## amorphous Si3N4 with surface densities of 4.3 NH2 and 4.3 NH per nm², reaction N-H* + MoO2(acac)2 → N-MoO2(acac)* + Hacac (MoO2(acac)2 = bis(acetylacetonato)dioxomolybdenum) at a full inhibitor layer of acetic acid (bound by AcOH + NH2* → C2H3O2* + NH3; 4.3 per nm²), less one molecule per cell,, in-plane cell area 1.16 nm²
optB88-vdW//r2SCAN+rVV10 results
remark: not checked against measurements; its edge-sharing tetrahedra may be unusually reactive; one patch of a glass that a learned potential made; the slab has a lower form
apparent activation energy relative to the separated reactants: 0.22 eV
shift of the transition-state energy by the inhibitor, inhibited less uninhibited surface, each at its best site: 0.87 eV
reaction energy with the products still adsorbed, referenced to the separated reactants: -0.89 eV
reaction energy including product desorption, relative to the separated reactants: -0.15 eV

## clean (110) surface of molybdenum, reaction MoO2Br2 → MoOBr2* + O*, in-plane cell area 1.12 nm²
optB88-vdW//r2SCAN+rVV10 results
remark: r2SCAN+rVV10 missed its lab check on barriers; a higher saddle may lie on the way; a structure isn't fully relaxed; an unconfirmed saddle
apparent activation energy relative to the separated reactants: -4.95 eV

## Mo native oxide, modeled as a-MoO3 with 4.1 OH/nm², reaction O-[C6H11]* + MoO2Cl2 → O-MoOCl2(O[C6H11])* at a full inhibitor layer of 3-hexyne (bound by hexyne + H* → C6H11*; 2.7 per nm²), in-plane cell area 1.46 nm²
rev-vdW-DF2//r2SCAN+rVV10 results
remark: not checked against measurements; one patch of a glass that a learned potential made
apparent activation energy relative to the separated reactants: 0.74 eV
energy barrier with respect to the adsorbed state: 1.30 eV
reaction energy with the products still adsorbed, referenced to the separated reactants: -0.64 eV

## amorphous Al2SiO5, reaction Al-O + H2O → Al-OH + H-O of one molecule with one Al-O bond, at one 1.92 Å bond picked for a low transition state, with the attacked Al bonded to 5 O, and the leaving O to 3 Al at angles of 124° and 127° to the bond
PBE0-D3(BJ) on r2SCAN+rVV10 geometries results
remark: barely checked against measurements; a learned potential made the glass; probably about 0.2 eV too low, to judge by coupled cluster on molecules; the search is unsure in glasses with a metal; a higher saddle may lie on the way
transition-state energy relative to the gas-phase molecule and pristine glass: -1.13 eV
ΔE‡ relative to the molecule's lowest minimum beside the bond: 0.50 eV

## clean (0001) surface of ruthenium, reaction RuO4 → RuO3* + O* at a full inhibitor layer of iodoethane (bound by EtI → C2H4* + I* + ½ H2; 2.5 per nm²), less one molecule per cell,, in-plane cell area 1.57 nm²
r2SCAN+rVV10 results
remark: not checked against measurements
apparent activation energy relative to the separated reactants: -5.49 eV
shift of the transition-state energy by the inhibitor, inhibited less uninhibited surface, each at its best site: -0.23 eV
reaction energy with the products still adsorbed, referenced to the separated reactants: -5.53 eV

## amorphous SiBCN with 8% H (modelled as Si28B24N54C8H10), reaction Si-C + H2O → Si-OH + H-C of one molecule with one Si-C bond, at one 1.81 Å bond picked as typical, with the attacked Si bonded to 2 N and 2 C, and the leaving C to 2 B and 2 Si at angles of 81°, 104° and 132° to the bond
rev-vdW-DF2 on r2SCAN+rVV10 geometries results
remark: barely checked against measurements; the glass is a bond-switching model; other bonds change too; this glass's gap and easiest reactions may be those of defects; probably about 0.2 eV too low, to judge by coupled cluster on molecules; the attacked bond doesn't fully break
transition-state energy relative to the gas-phase molecule and pristine glass: 2.30 eV
ΔE‡ relative to the molecule's lowest minimum beside the bond: 3.01 eV

## clean (110) surface of tungsten, reaction [C2H3O2]* + WCl5 → Cl* + [C2H3O2]WCl4* at a full inhibitor layer of acetic acid (bound by AcOH → C2H3O2* + ½ H2; 7.4 per nm²), in-plane cell area 1.48 nm²
r2SCAN+rVV10 results
remark: not checked against measurements; from a constrained structure, not a true saddle
apparent activation energy relative to the separated reactants: 2.67 eV

## disordered RuO2 adlayer on Ru(0001) with surface OH coverage of 3.8 per nm² (model of native RuOx on Ru), reaction Hf(NMe2)4 → C8H23HfN4* + H* (by C-H scission; Hf(NMe2)4 = tetrakis(dimethylamido)hafnium) at a full inhibitor layer of aniline (bound by aniline + OH* → C6H6N* + H2O; 3.8 per nm²), less one molecule per cell,, in-plane cell area 1.57 nm²
optB88-vdW//r2SCAN+rVV10 results
remark: not checked against measurements; its electronic state is in doubt; one patch of a glass that a learned potential made
apparent activation energy relative to the separated reactants: -0.53 eV
energy barrier with respect to the adsorbed state: 0.75 eV
shift of the transition-state energy by the inhibitor, inhibited less uninhibited surface, each at its best site: 1.39 eV
reaction energy with the products still adsorbed, referenced to the separated reactants: -1.55 eV

## amorphous InGaZnO4 with 6.9 OH per nm², reaction O-TaCl4* + H2O → O-TaCl3(OH)* + HCl (co-reactant's ligand exchange; following O-H* + TaCl5 → O-TaCl4* + HCl; the grafted Ta is bonded to one O and one OH of the surface), 1.16 nm² cell
ωB97M-V//r2SCAN+rVV10 results
remark: r2SCAN+rVV10 missed its lab check on barriers; a higher saddle may lie on the way; one patch of a glass that a learned potential made
TS energy vs. separated reactants: 0.09 eV
barrier for the back reaction out of an intermediate: 0.29 eV

## non-crystalline SiO2 of normal mass density from a bond-switching simulation, reaction Si-O + H2O → Si-OH + H-O of one molecule with one Si-O bond, one bond chosen as representative, 1.61 Å long, coordination 4 O at the attacked Si and 2 Si at the leaving O, angle at that O 166°
r2SCAN+rVV10 results
remark: barely checked against measurements; the glass is a bond-switching model; probably about 0.2 eV too low, to judge by coupled cluster on molecules; the highest of 2 saddles; the attacked bond doesn't fully break; a higher saddle may lie on the way
transition-state energy relative to the gas-phase molecule and pristine glass: 1.50 eV
ΔE‡ relative to the molecule's lowest minimum beside the bond: 1.91 eV

## amorphous HfO2 surface with an OH density of 6.7 nm⁻², reaction [C5H7O2]* + Ru(EtCp)2 → EtCp* + [C5H7O2]Ru(EtCp)* (Ru(EtCp)2 = bis(ethylcyclopentadienyl)ruthenium) at a full inhibitor layer of acetylacetone (enol) (bound by Hacac + OH* → C5H7O2* + H2O; 3.3 per nm²), in-plane cell area 1.19 nm²
optB88-vdW//r2SCAN+rVV10 results
remark: not checked against measurements; from a constrained structure, not a true saddle; one patch of a glass that a learned potential made
apparent activation energy relative to the separated reactants: 3.41 eV

## OH-covered Cu2O(100) (5.6 bridging OH per nm²), a model for native Cu oxide, reaction Ru(tmm)(CO)3 → Ru(tmm)(CO)2* + CO (Ru(tmm)(CO)3 = tricarbonyl(trimethylenemethane)ruthenium) at a full inhibitor layer of acetylacetone (enol) (bound by Hacac + OH* → C5H7O2* + H2O; 2.8 per nm²), less one molecule per cell,, in-plane cell area 1.43 nm²
HSE06-D3(BJ)//r2SCAN+rVV10 results
remark: not checked against measurements; from a constrained structure, not a true saddle
apparent activation energy relative to the separated reactants: 1.47 eV
energy barrier with respect to the adsorbed state: 2.18 eV
shift of the transition-state energy by the inhibitor, inhibited less uninhibited surface, each at its best site: 0.45 eV